Simulation summary

With PBEsol, we obtain for CaAuZn$_{2}$Ge in I4mm a (ρλ)_ab of 15.80 10⁻¹⁶ Ω m², a ρλ figure of merit for c-axis transport of 10.33 10⁻¹⁶ Ω m², a Poisson's ratio ν$_{H}$ in the Hill approximation of 0.334, a polycrystalline P-wave velocity of 3.916 km/s, a v$_{t}$ (polycrystal) of 1.954 km/s and a Debye temperature from elastic constants of 245.1 K.
With PBEsol, we obtain for BTO in R$\bar{3}$ (on the lattice of BaZrO3) a lowest optical-branch frequency at the BZ center (negative for an imaginary mode) of 77.87 1/cm, a mean electronic dielectric constant ε$_{∞}$ of 4.680, an orientationally averaged refractive index in the long-wavelength limit of 2.163 and an optical birefringence (extraordinary minus ordinary) of -0.261. When unstrained BaTiO3 (P4mm) is measured, the electronic permittivity is 5.4 and the size of the birefringence is 0.07 (single crystal). When unstrained BaTiO3 (cubic) is measured, the refractive index is 2.42 (at 633 nm, above Curie temperature).
Calculations on Nb2BSb in P63/mmc (on the lattice of Nb2BAs) with HSE06 yield a mean density of states in a window of roughly ±0.2 eV centred on E$_{F}$ of 0.232 states/eV per atom.
Calculations on YHfB4 in Immm with PBEsol (remark: without LO-TO splitting) yield a highest-frequency Γ mode without LO–TO splitting of 754 1/cm.
Calculations on MgLi$_{2}$SiTe$_{4}$ in I$\bar{4}$2m with r2SCAN yield an average volume per atom of 30.4 A^3/atom.
With PBEsol, we obtain for LiCdIrH$_{6}$ in F$\bar{4}$3m a lowest optical-branch frequency at the BZ center (negative for an imaginary mode) of -190.9 1/cm, a mean electronic dielectric constant ε$_{∞}$ of 5.387, an orientationally averaged refractive index in the long-wavelength limit of 2.321 and an optical birefringence (extraordinary minus ordinary) of 0.000.
With r2SCAN, we obtain for TiPd$_{2}$Zn in I4/mmm an average volume per atom of 14.5 A^3/atom.
Calculations on phosphorus trichloride in P$\bar{1}$ with LDA yield a G$_{H}$ of 5.03 GPa, a VRH Young's modulus of 13.20 GPa and a Poisson's ratio ν$_{H}$ in the Hill approximation of 0.312.
Calculations on In$_{6}$NP$_{4}$As in R3 (-2% biaxial strain in the (0001) plane) with LDA yield an average volume per atom of 22.7 A^3/atom.
With PBEsol, we obtain for Al$_{3}$Ni$_{2}$ in Immm (+1% biaxial strain in the (100) plane) a mean density of states in a window of roughly ±0.2 eV centred on E$_{F}$ of 0.434 states/eV per atom, an E(ε) − E(0) of 2.006 meV per atom and a direction-averaged in-plane stress σ$_{ip}$ (positive for tension) of 2.317 GPa.
Calculations on HfZr3SSe7 in P3m1 with TM (remark: doubtful: it includes the strain energy of another functional's geometry) yield a heat of formation of -1.43 eV per atom.
With HSE06, we obtain for Ag$_{2}$HgGeS$_{4}$ in I$\bar{4}$2m (-3% biaxial strain in the (001) plane, other dimensions held) a lowest optical-branch frequency at the BZ center (negative for an imaginary mode) of 20.61 1/cm.